Calculated properties

Formula & Symmetry & Method & Result \\
\hline
Cl6NpRbV & P-31c & r2SCAN+U+rVV10 & density of states effective mass for electrons 19 m_0; electron effective density of states (Nc) at 300 K 2.1e+21 cm⁻³; energy separation to the next conduction band of the same spin 0.00 eV; DOS effective mass m*_DOS (holes) 21 m_0; effective density of states in the valence band at 300 K 2.4e+21 cm⁻³; separation of the two highest valence bands in the VBM spin channel 0.00 eV \\
C10H10N2O3 & P-1 & r2SCAN+rVV10 & n(C 2p) per atom summed over filled states 2.6; C 2p-band center vs. VBM (occupied states) -5.17 eV; n(H 1s) per atom summed over filled states 0.6; H 1s-band center vs. VBM (occupied states) -6.57 eV; n(O 2p) per atom summed over filled states 4.8; O 2p-band center vs. VBM (occupied states) -3.28 eV \\